Relaxed structures from a DFT study of these cases:
- P on Si's site with added H near the interface of HfO2/SiO2 on Si0.75Ge0.25(001) strained to Si
- P on Si's site near the interface of HfO2/SiO2 on Si0.75Ge0.25(001) strained to Si

They can include metastable forms and reference structures, such as a clean host or a free molecule. Learned potentials proposed many of the starting structures, and made any amorphous part.

A periodic cell (Ge22H4Hf33O130Si100), relaxed in r2SCAN:
289
Lattice="10.8885 0 0 0 10.8885 0 1.0626 -0.3853 38.1647" pbc="T T T"
O 2.878 2.683 0.048
O 8.353 8.056 0.106
Si 4.071 3.795 0.206
Si 9.504 9.206 0.189
Si 1.623 1.676 0.3
Si 2.027 6.987 0.273
Si 4.11 9.308 0.25
Si 7.239 6.91 0.385
Si 7.529 1.731 0.457
Si 9.177 3.494 0.455
Si 0.278 8.069 1.474
Ge 2.861 10.866 1.502
Si 5.707 2.703 1.576
Si 3.096 5.43 1.615
Ge 5.625 8.105 1.608
Si 8.539 10.868 1.61
Ge 0.1 2.679 1.738
Ge 8.341 5.312 1.7
Si 4.33 1.294 2.899
Si 9.846 6.71 2.928
Si 1.564 9.441 2.938
Ge 7.056 9.535 2.945
Ge 1.592 4.129 2.972
Si 9.803 1.212 3.142
Si 6.956 4.01 3.096
Si 4.383 6.714 3.077
Si 5.647 -0.038 4.337
Ge 2.97 2.648 4.322
Si 2.961 8.107 4.322
Ge 8.44 8.075 4.315
Si 8.382 2.632 4.385
Si 0.238 5.427 4.401
Si 0.297 10.759 4.432
Si 5.698 5.378 4.483
Si 7.019 1.285 5.71
Si 4.308 4.003 5.749
Si 9.771 4.008 5.734
Si 1.624 6.762 5.707
Si 4.33 9.45 5.718
Si 9.785 9.43 5.736
Si 1.629 1.277 5.767
Si 7.089 6.736 5.791
Si 0.241 2.644 7.109
Ge 5.651 2.608 7.116
Ge 2.956 5.382 7.113
Si 8.47 5.386 7.138
Ge 0.251 8.065 7.113
Si 5.699 8.102 7.121
Si 3.002 10.813 7.111
Ge 8.398 10.809 7.087
Si 4.339 1.211 8.532
Si 9.778 1.28 8.483
Si 1.592 3.998 8.488
Ge 7.035 4.039 8.484
Si 4.334 6.747 8.5
Si 9.833 6.706 8.543
Si 7.066 9.437 8.504
Ge 1.601 9.485 8.522
Si 2.957 2.613 9.8
Si 8.495 8.128 9.841
Si 11.074 -0.076 9.899
Ge 8.39 2.606 9.884
Si 0.322 5.369 9.918
Si 5.667 5.404 9.867
Ge 2.971 8.079 9.947
Si 5.713 10.742 9.909
Si 7.117 6.78 11.111
Si 1.614 1.256 11.158
Si 4.311 3.953 11.16
Si 9.806 3.998 11.169
Si 7.045 1.197 11.298
Si 4.396 9.391 11.323
Si 1.632 6.72 11.399
Si 9.778 9.451 11.36
Si 5.682 2.628 12.543
Ge 11.092 2.579 12.516
Ge 8.435 5.399 12.485
Ge 2.987 -0.051 12.584
Si 3.087 5.309 12.641
Ge 5.812 7.981 12.684
Si 8.354 -0.114 12.761
Si 11.112 8.089 12.798
Si 6.856 4.203 13.8
Si 5.08 5.939 13.788
Ge 1.478 4.098 13.873
Si 4.263 1.442 13.978
Si 9.682 1.351 14.023
Si 9.496 6.833 14.083
Si 1.694 9.482 14.066
Ge 6.944 9.514 14.31
Si 2.598 2.561 15.202
Si 8.514 3.064 15.235
Si 10.77 5.256 15.179
Si 0.476 0.234 15.315
Si 5.13 10.73 15.413
O 1.584 1.377 15.705
O 9.684 4.119 15.722
Si 7.823 7.703 15.68
Si 3.354 9.149 15.826
Si 5.478 6.772 15.865
O 4.321 7.882 16.172
H 0.661 5.832 16.295
O 7.984 2.318 16.589
O 3.064 3.317 16.566
H 5.646 0.376 16.706
O 10.959 10.492 16.78
O 5.295 5.69 17.041
O 2.369 9.193 17.133
O 8.557 7.904 17.17
Si 0.982 9.647 17.842
Si 7.788 2.785 18.133
Si 2.573 3.441 18.104
O 6.42 3.645 18.127
O 1.042 4.034 18.196
O 9.994 5.947 18.191
Si 5.307 4.783 18.35
O 10.957 8.39 18.292
Si 9.6 7.509 18.361
O 9.196 3.489 18.586
O 3.79 4.327 18.747
O 2.641 1.974 18.776
Si 10.469 4.509 18.796
O 7.4 1.554 19.088
O 1.468 10.482 19.132
O 5.907 5.668 19.556
Si 1.94 0.977 19.832
O 8.89 7.755 19.83
O 6.688 10.144 20.161
O 11.436 1.71 20.253
Si 7.517 0.649 20.415
O 10.68 4.722 20.374
O 9.134 0.44 20.57
O 2.867 0.71 21.12
Si 6.359 5.265 21.051
Si 10.328 1.224 21.297
O 7.809 4.616 21.297
Si 9.156 8.069 21.404
Hf 5.989 8.892 21.492
O 5.248 4.223 21.648
O 6.36 6.753 21.727
O 10.335 9.041 21.703
O 7.051 1.285 21.819
O 3.223 5.841 21.811
Hf 9.707 4.575 22.019
O 4.134 8.314 22.066
O 9.924 2.537 22.218
O 9.309 6.675 22.282
O 1.533 7.808 22.272
O 7.835 8.661 22.259
O 2.804 3.233 22.388
Si 3.846 4.455 22.382
O 10.948 0.374 22.531
Si 2.982 7.269 22.518
O 5.342 10.369 22.738
Hf 3.137 1.14 23.045
O 11.281 4.913 23.333
Hf 0.653 9.322 23.262
Hf 7.556 6.728 23.526
O 2.544 10.044 23.498
Hf 6.508 0.936 23.72
O 4.884 2.067 23.796
O 1.53 1.879 23.933
O 3.784 4.725 24.024
O 6.439 5.104 23.955
O 8.829 4.922 24.137
Hf 10.376 1.605 24.191
O 8.336 2.02 24.225
O 3.296 7.288 24.198
O 5.847 7.694 24.235
Hf 4.403 9.264 24.28
Hf 1.826 3.888 24.361
O 11.432 7.874 24.78
Hf 10.393 6.08 24.922
O 10.597 10.632 24.902
O 8.71 7.499 24.994
O 6.195 10.189 25.035
Hf 7.455 3.668 25.141
Hf 5.005 6.001 25.141
O 3.701 0.441 25.285
O 10.963 3.163 25.447
O 1.347 5.54 25.664
O 6.519 1.699 25.783
O 5.567 4.102 26.02
O 2.695 3.061 26.073
Hf 2.108 7.38 26.126
Hf 4.561 2.276 26.167
O 3.677 8.808 26.179
O 6.674 6.276 26.49
O 3.718 6.079 26.674
O 8.567 9.754 26.709
O 9.765 6.024 26.804
Hf 6.751 -0.267 26.916
Hf 10.466 10.449 26.939
O 1.426 0.806 27.022
O 7.969 3.753 27.043
Hf 8.252 7.59 26.981
O 1.207 9.132 27.026
O 9.898 1.489 27.143
Hf 2.978 10.48 27.065
Hf 0.92 2.743 27.313
O 4.741 0.672 27.581
O 6.446 8.777 27.733
Hf 6.449 4.843 27.994
O 4.988 3.248 28.241
O 1.869 6.952 28.225
O 9.879 7.937 28.269
O 7.319 1.042 28.374
O 10.367 3.918 28.373
Hf 8.845 2.493 28.517
O 2.265 3.797 28.48
Hf 3.231 5.561 28.632
O 7.947 6.115 28.709
Hf 9.885 5.845 28.94
O 5.156 6.256 29
O 2.716 9.701 29.027
O 10.572 10.36 29.03
Hf 11.64 8.526 29.147
Hf 5.639 1.705 29.399
O 0.912 1.875 29.501
Hf 5.731 8.224 29.546
O 7.241 3.427 29.55
O 5.417 10.406 29.892
O 3.718 1.45 30.044
O 11.056 6.906 30.283
O 9.26 1.892 30.42
Hf 2.366 2.934 30.353
O 2.949 5.063 30.537
O 7.337 8.111 30.535
Hf 10.873 0.499 30.739
Hf 3.577 10.306 30.672
O 9.493 4.657 30.898
O 4.341 8.379 31.008
O 11.743 9.348 31.051
O 5.807 2.493 31.385
Hf 7.891 3.225 31.537
O 1.932 0.824 31.75
O 1.03 3.676 31.766
Si 10.546 4.471 32.1
Si 7.678 8.364 32.094
O 7.048 4.913 32.214
O 3.455 3.323 32.251
Hf 11.133 7.831 32.296
O 9.851 0.091 32.422
O 2.357 7.171 32.413
O 9.14 7.81 32.366
O 7.439 9.923 32.417
Hf 2.477 5.144 32.602
Si 4.804 2.562 32.672
O 7.757 1.674 32.756
O 11.2 5.772 32.786
O 3.197 9.793 32.831
O 6.464 7.569 32.928
Si 8.37 0.219 33.047
O 4.253 1.069 33.038
Si 2.738 0.434 33.133
O 4.7 5.903 33.089
Hf 4.026 7.902 33.108
O 9.741 3.528 33.189
Si 6.348 5.907 33.243
O 5.428 3.28 33.996
O 11.184 8.68 34.086
O 1.914 0.722 34.453
O 2.422 5.132 34.56
O 7.169 5.794 34.647
O 8.221 0.012 34.665
Si 9.965 3.374 34.851
O 3.393 7.55 34.962
O 11.494 2.825 35.185
O 8.773 2.444 35.39
O 9.626 4.854 35.39
O 9.249 7.413 35.383
O 3.473 2.497 35.465
Si 5.1 2.749 35.52
Si 10.748 8.081 35.511
Si 1.944 1.908 35.568
Si 8.481 6.002 35.596
Si 2.423 6.38 35.586
Si 7.786 1.18 35.691
O 6.176 1.513 35.655
O 11.805 6.91 35.867
O 5.445 3.744 36.766
O 10.821 9.154 36.758
O 1.859 1.209 37.026
O 2.84 5.792 37.045
O 7.876 5.911 37.099
O 8.128 0.695 37.183
H 5.83 9.489 37.207
H 10.737 3.548 37.303
O 4.061 7.82 37.941

A periodic cell (Ge22H5Hf33O130PSi99), relaxed in r2SCAN:
290
Lattice="10.8885 0 0 0 10.8885 0 1.0626 -0.3853 38.1647" pbc="T T T"
O 2.817 2.792 0.079
O 8.283 8.162 0.123
Si 4.027 3.884 0.221
Si 9.454 9.292 0.197
Si 1.573 1.771 0.329
Si 1.975 7.08 0.295
Si 4.041 9.415 0.274
Si 7.182 7.002 0.397
Si 7.481 1.824 0.488
Si 9.118 3.596 0.482
Ge 2.803 0.081 1.541
Si 0.217 8.16 1.497
Si 8.493 0.074 1.632
Si 5.653 2.797 1.606
Si 3.047 5.53 1.635
Ge 5.561 8.205 1.62
Ge 8.279 5.414 1.731
Ge 10.93 2.779 1.76
Si 4.267 1.403 2.936
Ge 1.529 4.239 2.99
Si 9.779 6.817 2.96
Si 1.491 9.548 2.965
Ge 6.99 9.641 2.96
Si 6.887 4.119 3.13
Si 4.305 6.835 3.103
Si 9.739 1.321 3.17
Ge 8.37 8.189 4.341
Si 5.585 0.068 4.367
Si 8.315 2.74 4.421
Ge 2.901 2.766 4.351
Si 0.174 5.534 4.429
Si 2.881 8.227 4.363
Si 0.228 -0.018 4.463
Si 5.617 5.501 4.504
Si 6.945 1.396 5.749
Si 1.535 6.883 5.749
Si 1.554 1.399 5.794
Si 4.226 4.134 5.778
Si 9.701 4.125 5.77
Si 7 6.865 5.811
Si 4.252 9.579 5.761
Si 9.707 9.55 5.768
Ge 8.325 0.035 7.133
Ge 5.577 2.745 7.138
Si 8.363 5.502 7.148
Si 2.932 0.076 7.153
Si 11.062 2.762 7.152
Ge 2.875 5.513 7.154
Si 5.621 8.23 7.162
Ge 11.033 8.177 7.162
Si 9.7 1.404 8.526
Si 1.508 4.136 8.536
Ge 6.963 4.153 8.529
Si 4.281 6.853 8.54
Ge 1.532 9.605 8.526
Si 4.256 1.399 8.579
Si 9.665 6.829 8.572
Si 6.972 9.575 8.561
Si 11.001 0.032 9.906
Si 5.653 0.067 9.939
Ge 8.318 2.738 9.947
Si 2.913 2.824 9.891
Si 5.599 5.499 9.937
Si 11.027 5.473 9.91
Ge 2.919 8.215 9.94
Si 8.319 8.213 9.935
Si 1.518 1.429 11.126
Si 9.666 4.145 11.286
Si 4.261 4.159 11.345
Si 1.46 6.857 11.262
Si 6.947 6.86 11.287
Si 4.341 9.584 11.285
Si 9.646 9.579 11.345
Si 6.949 1.409 11.407
Ge 2.936 0.145 12.495
Ge 11.017 2.68 12.546
Si 2.86 5.585 12.603
Ge 8.318 5.528 12.697
Si 11.048 8.22 12.681
Si 8.288 0.019 12.781
Si 5.615 2.808 12.797
Ge 5.633 8.193 12.757
Ge 1.545 4.1 13.854
Si 1.638 9.615 13.857
Si 9.756 1.301 14.061
Si 4.261 1.354 14.08
Si 4.092 6.921 14.092
Si 9.727 6.873 14.106
Si 7.032 4.145 14.182
Ge 6.99 9.563 14.322
H 4.812 5.856 14.808
Si 2.615 2.531 15.217
Si 10.92 5.214 15.236
Si 0.541 0.186 15.283
Si 8.731 2.959 15.304
Si 3.223 8.761 15.344
Si 5.014 10.423 15.399
Si 8.227 7.914 15.621
O 1.533 1.411 15.732
O 9.877 4.051 15.797
O 6.879 6.934 15.767
P 6.9 5.372 16.204
H 0.799 5.828 16.34
O 8.084 2.26 16.64
O 3.042 3.33 16.567
O 11.164 10.26 16.689
H 5.253 -0.038 16.808
O 2.428 8.637 16.809
O 5.425 5.281 16.901
O 8.834 8.049 17.151
Si 1.246 9.375 17.665
Si 2.566 3.402 18.109
Si 7.854 2.652 18.19
O 1.039 3.974 18.227
O 10.033 5.913 18.177
O 6.37 3.316 18.331
Si 5.341 4.559 18.373
Si 9.763 7.497 18.377
O 11.178 8.28 18.377
O 9.196 3.464 18.655
O 2.682 1.935 18.758
O 3.788 4.289 18.755
Si 10.475 4.48 18.811
O 1.96 10.285 18.8
O 7.643 1.323 19.06
O 5.98 5.527 19.499
Si 2.062 0.763 19.669
O 9.004 7.727 19.821
O 11.438 1.254 20.038
O 6.703 10.003 20.154
Si 7.577 0.474 20.418
O 10.712 4.703 20.386
O 9.152 0.171 20.727
O 2.923 0.561 21.017
Si 6.408 5.132 21.016
Si 10.425 0.992 21.247
O 7.845 4.469 21.291
Si 9.208 7.96 21.417
Hf 6.018 8.745 21.485
O 5.286 4.103 21.617
O 6.402 6.61 21.706
O 7.052 1.201 21.758
O 3.267 5.72 21.84
O 10.377 8.919 21.791
Hf 9.738 4.428 22.014
O 4.163 8.189 22.046
O 10.067 2.378 22.088
O 7.869 8.53 22.25
O 2.839 3.113 22.332
O 9.334 6.542 22.255
O 1.565 7.66 22.325
Si 3.89 4.323 22.369
O 11.138 0.258 22.507
Si 3.029 7.148 22.544
O 5.421 10.231 22.731
Hf 3.132 1.002 22.936
O 11.308 4.792 23.324
Hf 0.719 9.2 23.305
O 2.616 9.919 23.45
Hf 7.6 6.603 23.521
Hf 6.585 0.829 23.661
O 4.894 1.912 23.723
O 1.612 1.789 23.935
O 3.851 4.553 24.027
O 6.48 4.971 23.992
Hf 10.455 1.509 24.136
O 8.874 4.836 24.134
O 8.421 1.945 24.156
O 3.364 7.17 24.218
O 5.894 7.584 24.218
Hf 4.46 9.167 24.296
Hf 1.854 3.802 24.358
O 11.482 7.796 24.838
Hf 10.443 6.005 24.915
O 10.645 10.566 24.897
O 8.751 7.429 24.965
O 6.233 10.131 25.042
O 3.723 0.305 25.228
Hf 7.513 3.57 25.18
Hf 5.05 5.89 25.156
O 11.001 3.047 25.431
O 6.582 1.65 25.684
O 1.391 5.45 25.651
Hf 4.544 2.169 25.866
O 2.724 2.986 26.083
O 5.596 3.98 26.105
Hf 2.173 7.29 26.186
O 3.727 8.748 26.198
O 6.709 6.248 26.488
O 3.773 5.995 26.68
O 8.61 9.743 26.685
O 9.798 5.968 26.786
Hf 6.83 -0.264 26.906
O 1.458 0.748 27.014
Hf 8.306 7.563 26.956
O 1.292 9.095 27.037
Hf 10.529 10.39 26.957
O 8.003 3.731 27.071
Hf 3.027 10.451 27.07
O 9.924 1.422 27.193
Hf 0.945 2.688 27.333
O 4.695 0.881 27.512
O 6.493 8.804 27.715
Hf 6.515 4.893 28.058
O 1.96 6.884 28.243
O 9.981 7.925 28.185
O 7.264 1.113 28.343
O 10.391 3.886 28.37
Hf 8.879 2.467 28.539
O 2.238 3.772 28.492
O 4.904 3.663 28.633
Hf 3.392 5.445 28.667
O 8.028 6.151 28.715
Hf 9.959 5.827 28.921
O 5.233 6.374 29.014
O 2.776 9.701 29.034
O 10.623 10.311 29.038
Hf 0.841 8.488 29.144
Hf 5.596 1.86 29.361
O 0.922 1.843 29.508
Hf 5.763 8.316 29.547
O 7.3 3.443 29.562
O 5.41 10.474 29.824
O 3.726 1.491 30.055
O 11.073 6.913 30.279
O 9.275 1.857 30.436
Hf 2.351 2.948 30.368
O 7.381 8.195 30.521
O 2.904 5.093 30.55
Hf 10.896 0.467 30.749
Hf 3.608 10.349 30.685
O 9.533 4.648 30.893
O 4.402 8.456 31.05
O 0.915 9.341 31.051
O 5.844 2.487 31.397
Hf 7.923 3.223 31.554
O 1.943 0.84 31.761
O 1.045 3.668 31.816
Si 10.567 4.486 32.115
Si 7.704 8.384 32.093
O 3.491 3.358 32.236
O 7.062 4.909 32.222
Hf 11.156 7.849 32.303
O 9.874 0.073 32.44
O 2.384 7.194 32.419
O 9.163 7.818 32.358
O 7.456 9.93 32.473
Hf 2.505 5.165 32.623
Si 4.826 2.582 32.672
O 7.796 1.685 32.786
O 11.225 5.794 32.786
O 6.489 7.569 32.902
O 3.204 9.82 32.862
O 4.257 1.097 33.043
Si 8.399 0.226 33.082
O 4.711 5.924 33.095
Hf 4.045 7.933 33.117
Si 2.742 0.459 33.151
O 9.736 3.572 33.209
Si 6.361 5.917 33.237
O 5.431 3.308 34.002
O 11.183 8.714 34.087
O 1.912 0.769 34.464
O 2.425 5.177 34.585
O 8.247 0.049 34.706
O 7.17 5.822 34.651
Si 9.958 3.423 34.872
O 3.403 7.591 34.974
O 11.487 2.875 35.203
O 8.766 2.496 35.41
O 9.62 4.904 35.412
O 9.242 7.46 35.389
O 3.469 2.535 35.475
Si 5.096 2.79 35.529
Si 10.74 8.131 35.517
Si 1.937 1.956 35.58
Si 8.472 6.051 35.608
Si 2.421 6.433 35.6
Si 7.784 1.228 35.71
O 6.171 1.554 35.664
O 11.803 6.968 35.877
O 5.427 3.789 36.777
O 10.795 9.21 36.763
O 1.835 1.272 37.045
O 2.824 5.865 37.072
O 7.854 5.982 37.109
O 8.102 0.77 37.216
H 5.752 9.605 37.231
H 10.681 3.645 37.329
O 3.985 7.934 37.966

A periodic cell (Ge22H5Hf33O130PSi99), relaxed in r2SCAN:
290
Lattice="10.8885 0 0 0 10.8885 0 1.0626 -0.3853 38.1647" pbc="T T T"
O 2.842 2.758 0.08
O 8.312 8.127 0.131
Si 4.048 3.855 0.231
Si 9.476 9.264 0.212
Si 1.593 1.742 0.334
Si 1.998 7.052 0.302
Si 4.07 9.382 0.293
Si 7.205 6.974 0.411
Si 7.502 1.796 0.496
Si 9.142 3.565 0.496
Si 0.244 8.131 1.511
Si 8.512 0.043 1.645
Ge 2.825 0.05 1.552
Si 5.676 2.767 1.618
Si 3.068 5.498 1.647
Ge 5.588 8.172 1.642
Ge 8.302 5.383 1.744
Ge 0.067 2.746 1.773
Si 4.294 1.368 2.95
Ge 1.557 4.202 3.008
Si 9.808 6.783 2.975
Si 1.519 9.514 2.983
Ge 7.02 9.605 2.983
Si 6.915 4.082 3.145
Si 4.335 6.796 3.121
Si 9.766 1.284 3.185
Si 5.614 0.035 4.386
Ge 2.93 2.727 4.37
Si 8.345 2.704 4.439
Si 0.202 5.498 4.446
Si 2.912 8.19 4.382
Ge 8.401 8.151 4.365
Si 5.65 5.462 4.527
Si 0.258 10.835 4.484
Si 1.586 1.36 5.821
Si 6.979 1.356 5.771
Si 4.259 4.092 5.8
Si 9.733 4.087 5.791
Si 1.567 6.843 5.77
Si 7.039 6.821 5.841
Si 4.286 9.541 5.779
Si 9.741 9.511 5.791
Si 2.968 0.033 7.181
Ge 8.36 -0.007 7.161
Si 0.201 2.723 7.177
Ge 5.611 2.704 7.162
Ge 2.906 5.469 7.177
Si 8.41 5.461 7.187
Ge 11.07 8.138 7.186
Si 5.658 8.194 7.181
Si 4.304 1.345 8.607
Si 9.73 1.367 8.558
Si 1.538 4.092 8.563
Ge 7.01 4.098 8.555
Si 4.317 6.815 8.553
Si 9.726 6.788 8.617
Si 7.004 9.535 8.589
Ge 1.57 9.558 8.558
Si 11.041 -0.006 9.933
Si 2.951 2.775 9.902
Si 5.635 5.457 9.938
Si 5.722 0.044 9.981
Ge 8.314 2.652 9.993
Si 11.099 5.439 9.973
Ge 2.955 8.157 9.971
Si 8.365 8.178 9.962
Si 1.57 1.378 11.158
Si 4.291 4.126 11.334
Si 9.695 4.08 11.277
Si 6.989 6.809 11.297
Si 4.379 9.545 11.286
Si 1.554 6.806 11.367
Si 9.684 9.55 11.38
Si 6.889 1.429 11.516
Ge 2.982 0.077 12.531
Ge 11.054 2.644 12.549
Si 2.976 5.499 12.725
Ge 8.366 5.471 12.7
Si 11.088 8.185 12.71
Si 8.298 -0.002 12.784
Ge 5.691 8.174 12.759
Si 5.44 2.942 13.046
Ge 1.573 4.032 13.895
Si 1.678 9.563 13.907
H 4.522 3.967 14.031
Si 9.774 1.284 14.057
Si 9.762 6.818 14.112
Si 4.271 1.252 14.16
Si 7.084 4.094 14.213
Si 4.251 6.871 14.19
Ge 7.042 9.512 14.355
Si 0.545 0.152 15.315
Si 2.624 2.454 15.254
Si 10.966 5.19 15.264
Si 8.803 2.94 15.376
P 5.869 5.725 15.405
Si 3.279 8.723 15.415
Si 5.075 10.356 15.461
Si 8.242 7.814 15.618
O 1.505 1.381 15.809
O 9.897 4.07 15.884
O 6.989 6.734 15.909
H 0.854 5.828 16.35
O 3.059 3.288 16.582
O 8.259 2.14 16.699
O 11.161 10.2 16.707
O 5.137 5.4 16.78
H 5.331 -0.106 16.868
O 2.459 8.611 16.867
O 8.847 8.021 17.136
Si 1.252 9.346 17.697
O 6.529 3.574 17.935
Si 2.609 3.374 18.124
Si 7.89 2.708 18.167
Si 5.358 4.639 18.225
O 10.032 5.892 18.169
O 1.093 3.98 18.265
Si 9.762 7.477 18.373
O 11.184 8.245 18.402
O 9.244 3.453 18.694
O 3.871 4.233 18.737
O 2.713 1.913 18.785
Si 10.52 4.484 18.828
O 1.937 10.275 18.834
O 7.392 1.551 19.155
O 5.988 5.566 19.392
Si 2.063 0.758 19.694
O 8.973 7.721 19.797
O 0.566 1.293 20.056
O 6.652 10.086 20.142
Si 7.516 0.561 20.418
O 10.739 4.747 20.397
O 9.118 0.281 20.561
Si 6.385 5.2 20.932
O 2.918 0.548 21.044
Si 10.376 1.042 21.208
O 7.824 4.539 21.22
Si 9.18 7.991 21.387
Hf 5.983 8.813 21.474
O 5.268 4.177 21.552
O 6.371 6.672 21.633
O 10.352 8.955 21.732
O 7.079 1.204 21.824
O 3.232 5.759 21.81
Hf 9.706 4.465 21.99
O 4.133 8.231 22.027
O 10.013 2.422 22.056
O 9.31 6.583 22.243
O 7.842 8.575 22.216
O 2.857 3.134 22.311
Si 3.881 4.369 22.333
O 1.534 7.699 22.302
O 11.011 0.278 22.491
Si 2.998 7.186 22.52
O 5.367 10.286 22.739
Hf 3.148 1.029 22.949
O 11.282 4.811 23.302
Hf 0.676 9.233 23.278
Hf 7.565 6.637 23.484
O 2.566 9.952 23.451
Hf 6.569 0.843 23.709
O 4.9 1.961 23.749
O 1.579 1.811 23.876
O 3.831 4.604 23.991
O 6.457 5.007 23.962
Hf 10.423 1.537 24.115
O 8.847 4.859 24.103
O 8.398 1.979 24.169
O 3.331 7.208 24.196
O 5.863 7.613 24.182
Hf 1.839 3.824 24.324
Hf 4.42 9.192 24.286
O 11.446 7.825 24.812
Hf 10.416 6.028 24.888
O 8.712 7.444 24.941
O 10.626 10.599 24.89
Hf 5.026 5.919 25.134
O 6.209 10.137 25.053
O 3.707 0.331 25.212
Hf 7.489 3.605 25.165
O 10.994 3.068 25.412
O 1.368 5.476 25.618
O 6.572 1.663 25.712
Hf 4.533 2.192 25.888
O 2.708 3.006 26.047
O 5.575 4.007 26.074
Hf 2.142 7.31 26.163
O 3.704 8.765 26.186
O 6.688 6.263 26.472
O 3.747 6.016 26.657
O 8.592 9.762 26.679
O 9.779 5.989 26.762
Hf 6.805 -0.257 26.921
Hf 8.286 7.578 26.94
Hf 10.51 10.414 26.946
O 1.447 0.769 27.002
O 1.268 9.111 27.023
O 7.984 3.749 27.057
Hf 3.008 10.464 27.064
O 9.915 1.447 27.188
Hf 0.928 2.708 27.312
O 4.683 0.872 27.51
O 6.486 8.801 27.715
Hf 6.498 4.906 28.043
O 1.933 6.894 28.224
O 9.96 7.935 28.178
O 7.259 1.122 28.35
O 10.38 3.907 28.354
Hf 8.867 2.488 28.534
O 2.234 3.779 28.471
O 4.898 3.648 28.593
Hf 3.365 5.463 28.645
O 8.01 6.164 28.699
Hf 9.943 5.846 28.909
O 5.212 6.374 28.999
O 2.758 9.712 29.023
O 10.609 10.326 29.028
Hf 0.82 8.502 29.135
Hf 5.591 1.87 29.363
O 0.914 1.858 29.5
Hf 5.756 8.313 29.548
O 7.289 3.462 29.558
O 5.402 10.47 29.814
O 3.721 1.496 30.049
O 11.059 6.925 30.268
O 9.269 1.872 30.426
Hf 2.348 2.958 30.355
O 2.898 5.099 30.532
O 7.371 8.187 30.526
Hf 10.89 0.48 30.741
Hf 3.599 10.35 30.676
O 9.527 4.657 30.89
O 4.392 8.456 31.043
O 0.904 9.35 31.043
O 5.84 2.497 31.392
Hf 7.919 3.234 31.552
O 1.937 0.846 31.754
O 1.044 3.678 31.804
Si 10.565 4.493 32.11
Si 7.7 8.392 32.095
O 3.491 3.368 32.225
O 7.063 4.919 32.227
Hf 11.153 7.858 32.303
O 9.87 0.084 32.43
O 2.382 7.2 32.415
O 9.161 7.83 32.359
O 7.452 9.941 32.462
Hf 2.503 5.172 32.615
Si 4.822 2.59 32.67
O 7.794 1.693 32.779
O 11.223 5.802 32.777
O 6.488 7.58 32.912
O 3.2 9.825 32.852
O 4.252 1.103 33.032
Si 8.397 0.234 33.076
Si 2.738 0.464 33.144
O 4.713 5.931 33.092
Hf 4.042 7.939 33.12
O 9.743 3.574 33.207
Si 6.363 5.926 33.245
O 5.43 3.307 34.003
O 11.184 8.709 34.093
O 1.914 0.768 34.461
O 2.429 5.176 34.575
O 8.251 0.05 34.698
O 7.172 5.825 34.658
Si 9.966 3.42 34.871
O 3.404 7.588 34.973
O 11.495 2.871 35.205
O 8.774 2.49 35.407
O 9.626 4.899 35.411
O 9.246 7.454 35.396
O 3.476 2.529 35.477
Si 5.103 2.783 35.533
Si 10.746 8.122 35.525
Si 1.944 1.949 35.585
Si 8.477 6.045 35.617
Si 2.427 6.425 35.602
Si 7.794 1.223 35.712
O 6.182 1.548 35.66
O 11.808 6.954 35.875
O 5.439 3.774 36.786
O 10.81 9.192 36.776
O 1.85 1.259 37.047
O 2.836 5.852 37.07
O 7.866 5.965 37.118
O 8.118 0.759 37.215
H 10.7 3.613 37.34
H 5.786 9.572 37.252
O 4.019 7.899 37.976
